Relaxed structures from a DFT study of Al on Hf's site next to Ta on Hf's site in HfZrO4 (Pc)

They can include metastable forms and reference structures, such as a clean host or a free molecule. Learned potentials proposed many of the starting structures, and made any amorphous part.

A periodic cell (AlHf22O96TaZr24, charge -1, net moment 1 μB), relaxed in DD-r2SCAN (20.5% exact exchange):
144
Lattice="-5.2573 -10.0683 5.0593 -5.2122 5.0342 -10.1186 5.2723 -5.0342 -10.1186" pbc="T T T"
Zr -0.103 -1.243 -17.634
O -1.574 -5.094 -16.571
O -1.35 0.121 -16.401
O -0.645 -2.35 -15.843
Ta -2.394 -6.197 -15.163
Hf -2.363 -1.242 -15.152
Al 0.381 -3.719 -15.006
O -1.092 -4.732 -14.045
O -3.781 -5.243 -13.905
O -3.776 -0.196 -13.926
O -1.144 0.179 -13.901
O -4.501 -7.901 -13.355
O -1.896 -7.12 -13.404
O -4.504 -2.873 -13.375
O 0.737 -2.849 -13.374
O -1.905 -2.125 -13.313
Zr -0.105 -6.125 -12.733
Zr -2.717 -3.862 -12.689
Zr -2.736 -8.87 -12.636
Zr -5.359 -6.211 -12.635
Zr 2.516 -3.841 -12.631
Zr -0.104 -1.185 -12.625
Zr -2.736 1.162 -12.649
O -3.989 -10.245 -11.361
O -1.38 -9.881 -11.366
O -3.981 -5.214 -11.376
O 1.257 -5.22 -11.381
O -1.35 -4.833 -11.424
O 3.876 -4.85 -11.353
O -3.989 -0.194 -11.368
O -1.375 0.194 -11.356
O -0.694 -7.211 -10.88
O -5.93 -2.192 -10.868
O -3.31 -7.875 -10.833
O -5.935 -7.236 -10.832
O -3.293 -2.856 -10.827
O 1.927 -2.844 -10.828
O -0.675 -2.17 -10.802
O -3.308 2.187 -10.847
Hf -2.425 -11.238 -10.099
Hf -5.038 -8.9 -10.101
Hf 0.187 -8.873 -10.122
Hf -2.403 -6.194 -10.141
Hf 2.835 -6.21 -10.1
Hf 0.213 -3.86 -10.117
Hf -5.032 -3.849 -10.109
Hf -2.42 -1.17 -10.101
Hf -5.037 1.163 -10.122
O -3.792 -5.226 -8.859
O 1.452 -5.212 -8.86
O -6.405 -4.87 -8.853
O -1.175 -4.848 -8.882
O -6.407 0.192 -8.878
O -3.788 -10.239 -8.843
O -1.171 -9.872 -8.846
O 4.082 -4.869 -8.823
O -3.793 -0.188 -8.821
O -1.177 0.185 -8.832
O -7.13 -2.205 -8.379
O -4.516 2.185 -8.352
O -1.905 -12.218 -8.294
O -4.531 -7.903 -8.303
O 0.7 -7.889 -8.324
O -7.145 -7.212 -8.307
O -1.909 -7.193 -8.33
O 3.335 -7.205 -8.291
O -4.529 -2.868 -8.314
O 0.722 -2.875 -8.296
O -1.9 -2.169 -8.305
Zr -0.131 -11.244 -7.571
Zr -2.752 -8.875 -7.574
Zr 2.471 -8.906 -7.572
Zr -5.379 -6.216 -7.573
Zr -0.134 -6.206 -7.589
Zr 2.5 -3.874 -7.565
Zr -7.985 -3.831 -7.567
Zr -2.772 -3.848 -7.596
Zr -0.146 -1.187 -7.568
Zr -5.386 -1.148 -7.531
Zr -2.818 1.19 -7.513
O -4.012 -10.247 -6.298
O 1.153 -10.232 -6.295
O -1.416 -9.883 -6.3
O -9.256 -5.214 -6.293
O -4.007 -5.207 -6.312
O 1.234 -5.224 -6.32
O -6.639 -4.873 -6.307
O -1.392 -4.84 -6.326
O -1.428 0.172 -6.296
O -4.157 -0.055 -6.241
O -0.721 -12.262 -5.76
O -3.336 -7.872 -5.77
O 1.898 -7.892 -5.769
O -0.718 -7.218 -5.79
O 1.926 -2.855 -5.764
O -8.588 -2.811 -5.805
O -3.351 -2.804 -5.806
O -5.986 -2.24 -5.781
O -0.711 -2.18 -5.754
O -5.945 -7.214 -5.744
O -3.356 2.195 -5.701
Hf 0.166 -8.898 -5.052
Hf -2.439 -6.196 -5.06
Hf -5.064 -3.863 -5.055
Hf 0.19 -3.865 -5.063
Hf 0.188 -13.93 -5.035
Hf -2.439 -11.24 -5.042
Hf -5.069 -8.902 -5.038
Hf -7.691 -6.215 -5.037
Hf -2.476 -1.147 -5.037
O -3.812 -10.251 -3.779
O -1.194 -9.889 -3.784
O -9.038 -5.202 -3.775
O -3.813 -5.208 -3.792
O -6.436 -4.828 -3.782
O -1.194 -4.845 -3.807
O -3.801 -0.111 -3.799
O -1.182 0.191 -3.781
O -1.916 -7.204 -3.269
O -4.535 -2.827 -3.279
O -1.917 -12.247 -3.243
O -4.543 -7.897 -3.242
O -7.181 -7.194 -3.216
O 0.697 -2.876 -3.25
O -1.933 -2.147 -3.246
Zr -2.774 -8.882 -2.513
Zr -5.403 -6.214 -2.514
Zr -0.145 -6.215 -2.537
Zr -2.778 -3.842 -2.519
Zr -0.142 -1.179 -2.517
O -4.035 -5.204 -1.257
O -1.399 -4.851 -1.273
O -4.034 -10.251 -1.24
O -1.405 -9.89 -1.247
O -3.349 -7.873 -0.725
O -5.971 -7.224 -0.708
O -3.331 -2.853 -0.702
O -0.721 -2.196 -0.72
Hf -2.448 -11.238 0.017
Hf -5.072 -8.893 0.017
Hf -2.441 -6.201 0.004
O -3.819 -10.25 1.279
O -3.827 -5.224 1.265
O -4.559 -7.898 1.799

A periodic cell (AlHf22O96TaZr24, charge +1, net moment 1 μB), relaxed in r2SCAN:
144
Lattice="-5.2808 -10.1022 5.078 -5.2348 5.0511 -10.1561 5.2962 -5.0511 -10.1561" pbc="T T T"
Zr -0.096 -1.183 -17.764
O -1.361 -4.856 -16.475
O -1.366 0.202 -16.481
O -0.674 -2.182 -15.929
Hf -2.409 -6.224 -15.223
Hf 0.214 -3.877 -15.216
Hf -2.413 -1.176 -15.22
O -3.788 -0.174 -13.953
O -1.163 0.2 -13.954
O -3.792 -5.245 -13.93
O -1.165 -4.858 -13.944
O -4.511 -2.86 -13.474
O -4.545 -7.927 -13.423
O -1.9 -7.223 -13.417
O 0.731 -2.874 -13.411
O -1.925 -2.169 -13.393
Zr -2.766 -8.914 -12.709
Zr -0.129 -6.241 -12.683
Zr 2.511 -3.86 -12.672
Zr -0.133 -1.191 -12.684
Zr -2.739 1.212 -12.69
Zr -5.376 -6.209 -12.641
Zr -2.81 -3.869 -12.65
O -4.007 -10.278 -11.415
O -1.384 -9.909 -11.425
O 1.231 -5.238 -11.396
O -1.437 -4.864 -11.386
O 3.877 -4.883 -11.406
O -4.014 -0.184 -11.408
O -1.387 0.196 -11.409
O -4.15 -5.12 -11.333
O -3.362 -7.864 -10.906
O -0.7 -7.24 -10.86
O 1.917 -2.848 -10.87
O -0.751 -2.219 -10.868
O -3.328 2.204 -10.881
O -5.996 -7.244 -10.805
O -3.453 -2.81 -10.788
O -5.812 -2.502 -10.845
Hf -2.426 -11.27 -10.159
Hf 0.192 -8.919 -10.156
Hf -5.057 -8.934 -10.146
Hf -2.452 -6.221 -10.135
Hf 2.829 -6.233 -10.149
Hf 0.191 -3.879 -10.136
Hf -2.431 -1.136 -10.136
Hf -5.057 1.167 -10.141
Al -4.849 -3.889 -9.923
O -6.337 -4.845 -9.075
O -3.807 -10.282 -8.891
O -1.174 -9.921 -8.889
O -3.778 -5.176 -8.884
O 1.466 -5.241 -8.88
O -1.159 -4.865 -8.862
O 4.091 -4.876 -8.89
O -3.808 -0.177 -8.873
O -6.431 0.178 -8.881
O -1.18 0.201 -8.888
O -1.905 -12.289 -8.363
O -4.538 -7.91 -8.351
O -7.19 -7.16 -8.409
O 0.715 -7.935 -8.342
O -1.92 -7.217 -8.336
O 3.356 -7.225 -8.341
O -4.557 -2.901 -8.313
O 0.723 -2.882 -8.327
O -1.916 -2.157 -8.341
O -7.176 -2.145 -8.315
O -4.55 2.176 -8.345
Zr -5.371 -6.184 -7.679
Zr -0.136 -11.298 -7.611
Zr -2.765 -8.919 -7.604
Zr 2.51 -8.913 -7.602
Zr -0.122 -6.236 -7.597
Zr -7.993 -3.852 -7.639
Zr 2.525 -3.871 -7.639
Zr -2.739 -3.847 -7.583
Zr -5.373 -1.2 -7.593
Zr -0.137 -1.178 -7.614
Zr -2.763 1.202 -7.601
O -9.285 -5.231 -6.361
O -6.636 -4.858 -6.401
O -4.045 -10.285 -6.334
O 1.242 -10.295 -6.324
O -1.394 -9.926 -6.338
O -4.015 -5.249 -6.331
O 1.245 -5.179 -6.32
O -1.388 -4.87 -6.308
O -4.024 -0.181 -6.316
O -1.406 0.193 -6.327
O -0.717 -12.315 -5.825
O -3.328 -7.921 -5.769
O 1.922 -7.887 -5.816
O -5.981 -7.246 -5.847
O -0.704 -7.249 -5.791
O -8.594 -2.861 -5.802
O -3.333 -2.849 -5.777
O 1.954 -2.748 -5.76
O -5.965 -2.188 -5.767
O -0.711 -2.206 -5.8
O -3.341 2.208 -5.794
Hf 0.196 -13.973 -5.079
Hf -2.44 -11.282 -5.066
Hf -5.088 -8.909 -5.088
Hf 0.19 -8.935 -5.086
Hf -7.695 -6.215 -5.105
Hf -2.441 -6.233 -5.067
Hf -5.059 -3.871 -5.079
Hf 0.171 -3.869 -5.061
Hf -2.439 -1.166 -5.063
O -3.833 -10.3 -3.808
O -1.179 -9.906 -3.814
O -9.091 -5.241 -3.827
O -3.813 -5.235 -3.8
O -6.458 -4.859 -3.846
O -1.172 -4.864 -3.793
O -3.809 -0.177 -3.794
O -1.145 0.167 -3.806
O -1.912 -12.303 -3.303
O -4.567 -7.925 -3.263
O -7.193 -7.213 -3.286
O 0.712 -2.877 -3.262
O -1.928 -2.186 -3.259
O -1.905 -7.219 -3.239
O -4.556 -2.887 -3.247
Zr -2.791 -8.922 -2.563
Zr -0.109 -6.252 -2.558
Zr -5.416 -6.218 -2.548
Zr -2.772 -3.881 -2.511
Zr -0.148 -1.203 -2.515
O -1.639 -10.158 -1.375
O -4.096 -10.289 -1.223
O -4.048 -5.245 -1.243
O -1.395 -4.992 -1.235
O -3.258 -7.919 -0.708
O -5.964 -7.244 -0.728
O -3.346 -2.877 -0.703
O -0.74 -2.233 -0.734
Ta -2.452 -11.263 -0.022
Hf -5.097 -8.92 0.003
Hf -2.482 -6.217 0.06
O -3.74 -10.309 1.221
O -3.836 -5.244 1.272
O -4.557 -7.943 1.797

A periodic cell (AlHf22O96TaZr24), relaxed in r2SCAN:
144
Lattice="-5.2808 -10.1022 5.078 -5.2348 5.0511 -10.1561 5.2962 -5.0511 -10.1561" pbc="T T T"
Zr -0.102 -1.186 -17.758
O -1.364 -4.85 -16.472
O -1.373 0.203 -16.475
O -0.672 -2.176 -15.921
Hf -2.408 -6.219 -15.217
Hf 0.21 -3.876 -15.214
Hf -2.423 -1.176 -15.211
O -3.788 -5.245 -13.925
O -1.156 -4.865 -13.942
O -3.775 -0.164 -13.946
O -1.157 0.209 -13.949
O -4.52 -2.857 -13.467
O -4.548 -7.924 -13.42
O -1.898 -7.226 -13.418
O 0.736 -2.872 -13.409
O -1.916 -2.164 -13.391
Zr -2.77 -8.91 -12.71
Zr -0.128 -6.245 -12.675
Zr 2.515 -3.86 -12.673
Zr -0.126 -1.185 -12.681
Zr -2.742 1.206 -12.687
Zr -5.379 -6.198 -12.638
Zr -2.808 -3.852 -12.621
O -4.013 -10.268 -11.412
O -1.39 -9.906 -11.427
O 1.235 -5.233 -11.395
O -1.429 -4.881 -11.388
O 3.879 -4.877 -11.399
O -4.008 -0.174 -11.4
O -1.387 0.189 -11.407
O -4.195 -5.074 -11.342
O -3.372 -7.842 -10.916
O -0.702 -7.25 -10.855
O 1.938 -2.851 -10.863
O -0.696 -2.199 -10.861
O -3.332 2.21 -10.879
O -6.002 -7.238 -10.802
O -3.351 -2.837 -10.809
O -5.932 -2.366 -10.836
Hf -2.434 -11.267 -10.16
Hf 0.207 -8.934 -10.159
Hf -5.062 -8.924 -10.143
Hf -2.457 -6.211 -10.127
Hf 2.831 -6.234 -10.145
Hf 0.199 -3.872 -10.137
Hf -2.434 -1.168 -10.142
Hf -5.06 1.168 -10.139
Al -4.886 -3.739 -10.007
O -6.361 -4.813 -9.084
O -3.808 -10.273 -8.887
O -1.176 -9.917 -8.893
O -3.785 -5.175 -8.891
O 1.468 -5.242 -8.874
O -1.157 -4.861 -8.864
O 4.091 -4.874 -8.881
O -3.799 -0.173 -8.874
O -6.424 0.175 -8.874
O -1.173 0.201 -8.88
O -1.906 -12.285 -8.363
O -4.536 -7.898 -8.356
O -7.194 -7.151 -8.411
O -4.55 -2.873 -8.355
O 0.717 -7.939 -8.345
O -1.919 -7.211 -8.337
O 3.355 -7.231 -8.34
O 0.726 -2.883 -8.325
O -1.912 -2.158 -8.331
O -7.186 -2.147 -8.301
O -4.553 2.176 -8.338
Zr -5.376 -6.156 -7.71
Zr -0.126 -11.29 -7.621
Zr -2.765 -8.912 -7.6
Zr 2.505 -8.936 -7.621
Zr -0.12 -6.238 -7.597
Zr -8.003 -3.856 -7.643
Zr -2.751 -3.858 -7.603
Zr 2.523 -3.868 -7.632
Zr -5.373 -1.191 -7.597
Zr -0.141 -1.183 -7.611
Zr -2.762 1.201 -7.605
O -9.285 -5.228 -6.358
O -6.637 -4.854 -6.407
O -4.035 -10.279 -6.333
O 1.246 -10.294 -6.324
O -1.388 -9.923 -6.341
O -4.023 -5.242 -6.344
O 1.237 -5.182 -6.315
O -1.394 -4.87 -6.31
O -4.029 -0.179 -6.317
O -1.417 0.187 -6.321
O -5.985 -7.245 -5.857
O -0.708 -12.305 -5.82
O -3.331 -7.917 -5.774
O 1.922 -7.887 -5.817
O -0.707 -7.255 -5.8
O -8.591 -2.861 -5.791
O -3.343 -2.848 -5.794
O 1.951 -2.753 -5.754
O -5.965 -2.185 -5.773
O -0.712 -2.213 -5.785
O -3.35 2.211 -5.795
Hf 0.195 -13.967 -5.076
Hf -2.434 -11.275 -5.064
Hf -5.096 -8.907 -5.091
Hf 0.197 -8.932 -5.081
Hf -7.693 -6.216 -5.11
Hf -2.438 -6.233 -5.067
Hf -5.063 -3.87 -5.084
Hf -2.443 -1.177 -5.061
Hf 0.163 -3.887 -5.037
O -3.83 -10.296 -3.802
O -1.177 -9.904 -3.814
O -9.092 -5.24 -3.824
O -3.821 -5.234 -3.816
O -6.461 -4.858 -3.848
O -1.174 -4.885 -3.777
O -3.81 -0.179 -3.793
O -1.164 0.163 -3.794
O -1.914 -12.304 -3.3
O -4.584 -7.922 -3.274
O -7.201 -7.213 -3.294
O -1.935 -7.223 -3.251
O -4.558 -2.886 -3.258
O 0.708 -2.875 -3.251
O -1.93 -2.191 -3.257
Zr -2.811 -8.912 -2.544
Zr -0.142 -6.304 -2.46
Zr -5.421 -6.218 -2.548
Zr -2.775 -3.892 -2.516
Zr -0.152 -1.2 -2.511
O -1.661 -10.16 -1.379
O -4.046 -5.248 -1.261
O -4.114 -10.305 -1.213
O -1.406 -4.93 -1.225
O -3.375 -7.928 -0.716
O -6.002 -7.245 -0.737
O -3.351 -2.866 -0.711
O -0.732 -2.215 -0.719
Ta -2.467 -11.26 -0.02
Hf -5.121 -8.916 0.001
Hf -2.418 -6.298 0.017
O -3.761 -10.315 1.225
O -3.831 -5.261 1.261
O -4.575 -7.956 1.812

A periodic cell (AlHf22O96TaZr24, charge -1, net moment 1 μB), relaxed in r2SCAN:
144
Lattice="-5.2808 -10.1022 5.078 -5.2348 5.0511 -10.1561 5.2962 -5.0511 -10.1561" pbc="T T T"
Zr -0.101 -1.248 -17.701
O -1.584 -5.115 -16.624
O -1.359 0.123 -16.458
O -0.65 -2.36 -15.905
Ta -2.408 -6.219 -15.22
Hf -2.371 -1.248 -15.21
Al 0.387 -3.733 -15.069
O -1.099 -4.742 -14.098
O -3.793 -5.272 -13.96
O -3.787 -0.2 -13.977
O -1.144 0.183 -13.951
O -1.908 -7.145 -13.46
O -4.524 -7.93 -13.405
O -4.527 -2.887 -13.428
O 0.739 -2.859 -13.426
O -1.914 -2.131 -13.367
Zr -0.106 -6.147 -12.786
Zr -2.747 -8.902 -12.684
Zr -5.384 -6.234 -12.681
Zr -2.725 -3.88 -12.743
Zr 2.529 -3.854 -12.679
Zr -0.102 -1.19 -12.674
Zr -2.747 1.166 -12.698
O -1.356 -4.849 -11.463
O -4.009 -10.278 -11.4
O -1.388 -9.914 -11.405
O -4.001 -5.232 -11.417
O 1.261 -5.24 -11.422
O 3.891 -4.866 -11.39
O -4.009 -0.196 -11.406
O -1.384 0.196 -11.394
O -3.325 -7.898 -10.872
O -5.963 -7.263 -10.869
O -0.697 -7.239 -10.92
O -3.306 -2.863 -10.867
O 1.937 -2.851 -10.867
O -5.956 -2.202 -10.906
O -3.323 2.198 -10.886
O -0.678 -2.181 -10.84
Hf 0.19 -8.902 -10.162
Hf -2.412 -6.215 -10.183
Hf -5.051 -3.862 -10.151
Hf 0.216 -3.874 -10.159
Hf -5.058 1.166 -10.162
Hf -2.434 -11.274 -10.138
Hf -5.06 -8.929 -10.14
Hf 2.849 -6.232 -10.141
Hf -2.429 -1.176 -10.141
O -3.8 -10.275 -8.875
O -1.171 -9.901 -8.879
O -3.805 -5.247 -8.893
O 1.464 -5.232 -8.893
O -6.429 -4.884 -8.887
O -1.176 -4.861 -8.915
O 4.106 -4.884 -8.855
O -3.804 -0.193 -8.851
O -6.43 0.197 -8.906
O -1.176 0.188 -8.863
O 0.701 -7.918 -8.355
O -1.92 -7.215 -8.363
O -7.164 -2.208 -8.409
O -4.539 2.19 -8.385
O -1.916 -12.257 -8.326
O -4.554 -7.931 -8.334
O -7.18 -7.234 -8.338
O 3.346 -7.227 -8.324
O -4.553 -2.882 -8.346
O 0.722 -2.887 -8.328
O -1.911 -2.175 -8.337
Zr -0.131 -11.281 -7.604
Zr -2.763 -8.904 -7.605
Zr 2.484 -8.934 -7.602
Zr -5.401 -6.235 -7.604
Zr -0.134 -6.225 -7.62
Zr -2.783 -3.862 -7.629
Zr 2.511 -3.888 -7.594
Zr -8.018 -3.841 -7.597
Zr -5.406 -1.153 -7.561
Zr -0.145 -1.192 -7.598
Zr -2.828 1.195 -7.544
O -4.032 -10.282 -6.317
O 1.158 -10.275 -6.309
O -1.425 -9.916 -6.32
O -9.299 -5.227 -6.31
O -4.026 -5.224 -6.333
O 1.236 -5.242 -6.34
O -6.668 -4.889 -6.327
O -1.402 -4.855 -6.346
O -4.189 -0.042 -6.26
O -1.441 0.171 -6.315
O -0.723 -12.307 -5.78
O -3.35 -7.895 -5.79
O 1.907 -7.918 -5.787
O -5.97 -7.242 -5.764
O -0.721 -7.245 -5.811
O 1.933 -2.861 -5.784
O -8.619 -2.81 -5.819
O -3.371 -2.805 -5.83
O -6.014 -2.244 -5.793
O -0.715 -2.191 -5.772
O -3.37 2.21 -5.725
Hf 0.188 -13.978 -5.052
Hf -2.448 -11.278 -5.063
Hf -5.09 -8.932 -5.059
Hf 0.165 -8.926 -5.074
Hf -7.723 -6.236 -5.059
Hf -2.448 -6.217 -5.082
Hf -5.085 -3.876 -5.075
Hf 0.193 -3.878 -5.083
Hf -2.484 -1.153 -5.056
O -3.823 -10.288 -3.792
O -1.193 -9.921 -3.798
O -9.072 -5.222 -3.788
O -3.824 -5.228 -3.806
O -1.194 -4.86 -3.82
O -6.459 -4.841 -3.795
O -3.814 -0.113 -3.816
O -1.182 0.194 -3.793
O -1.93 -12.287 -3.256
O -4.566 -7.926 -3.255
O -1.927 -7.227 -3.282
O 0.697 -2.888 -3.262
O -4.557 -2.84 -3.292
O -1.944 -2.152 -3.26
O -7.215 -7.217 -3.23
Zr -2.785 -8.912 -2.524
Zr -5.425 -6.236 -2.525
Zr -0.143 -6.238 -2.549
Zr -2.788 -3.856 -2.529
Zr -0.139 -1.182 -2.527
O -4.056 -5.222 -1.257
O -1.408 -4.867 -1.272
O -4.056 -10.285 -1.24
O -1.415 -9.923 -1.248
O -3.364 -7.896 -0.725
O -5.997 -7.252 -0.71
O -3.346 -2.86 -0.703
O -0.724 -2.207 -0.722
Hf -2.459 -11.275 0.017
Hf -5.094 -8.922 0.017
Hf -2.45 -6.223 0.003
O -3.833 -10.29 1.287
O -3.837 -5.244 1.271
O -4.582 -7.924 1.803
